Computed values

At the PBEsol level, the (100) facet of RuAsP in Pmn2_1, orthorhombic (slab thickness = 4.4 Å) shows a surface energy of 1.80 J/m2.
According to SevenNet-l3i5 (machine-learned potential), the (0001) facet of ilmenite MgSnO3 (slab thickness = 9.4 Å) has a surface energy of 0.85 J/m2.
According to PBEsol, the (11-20) facet of ordered Sr0.5Ca0.5F2 in R-3m, rhombohedral (slab thickness = 5.9 Å) has a surface energy of 0.61 J/m2.
At the PBEsol level, the (11-20) facet of TiTaC2 in R-3m, rhombohedral (slab thickness = 7.7 Å) shows a surface energy of 3.85 J/m2.